HSE06 at r²SCAN's lattice gives a complex of substitutional Sn and substitutional N in cubic diamond (C) (charge 0, Cs symmetry) an average N–C bond length over 2 bonds to the defect N of 1.405 angstrom.